crystal & space group & theory & bulk modulus [GPa] \\
\hline
calcium metatantalate (CaTa2O6) & P4/mmm & MACE-MPA-0 (machine-learned potential) & 195 \\
AgCu5Si & P4/mmm & PBEsol & 141 \\
MoHf2C3 & P3m1 & PBEsol & 189 \\
As4BeGe2Zn & I-4 & PBEsol & 72 \\
CaCo2PbSi & I4mm & MACE-MPA-0 (machine-learned potential) & 61 \\
Br2LiO4Sb3 & Amm2 & PBEsol & 52 \\
At4La4Se3Te & Cm & HSE06+D3(BJ) & 28 \\
SrPt2Al & R-3m & PET-MAD-S 1.6 (machine-learned potential) & 76 \\
CdHg2S4Zn & R3m & PET-OMat-S (machine-learned potential) & 54 \\
AlCrMn & P4/nmm & PBEsol & 211 \\
LaBiO2I2 & P4mm & PBEsol & 26 \\
ScInS2 & R-3m & PET-OMAD-S (machine-learned potential) & 52 \\
Al2As2In3P3 & R3m & PET-OMat-S (machine-learned potential) & 61 \\
Si2S3O & C2 & r2SCAN & 33 \\
NaGaIn2Br6 & R-3 & PBEsol & 15 \\
In2Sc3Ti3 & Amm2 & PET-OMat-S (machine-learned potential) & 72 \\